crystal & symmetry & method & formation energy from the elements [eV per atom] \\
\hline
MnCo$_3$B$_4$ & Pm & r²SCAN & -0.28 \\
Fe$_3$Co & P$\bar{6}$m2 & r²SCAN & 0.15 \\
double perovskite NiMnSc$_2$O$_6$ & - & r2SCAN+U & -2.78 \\
SnVO4 & P2/c & HSE & -2.08 \\
CaV$_3$O$_6$ & P4$_2$/nmc & r2SCAN+U & -2.69 \\
Co$_3$Zn$_2$Ge$_2$ & R$\bar{3}$m & r²SCAN & -0.01 \\
SrSiN$_2$ & P2$_1$/c & r²SCAN & -1.39 \\
Sc3ZnN & Imma & r²SCAN & -1.11 \\
Ge$_2$AsS$_2$ & C2/m & rev-vdW-DF2 & -0.11 \\
Sr$_3$SnCl$_8$ & Pm & r2SCAN+rVV10 & -2.50 \\
fluorite-type AuGa$_2$ & - & r²SCAN & -0.23 \\
Tm$_3$Cu$_4$Ge$_4$ & Immm & r²SCAN & -0.69 \\
Sn$_5$Te$_6$ & C2/m & r2SCAN+rVV10 & -0.25 \\
Li$_2$Mo$_3$S$_4$ & P1 & r2SCAN+rVV10 & -1.08 \\
Sr$_8$Fe$_3$N$_8$ & C2/m & r²SCAN & -0.78 \\
ZrCrAs$_2$ & P$\bar{3}$m1 & r²SCAN & -0.85 \\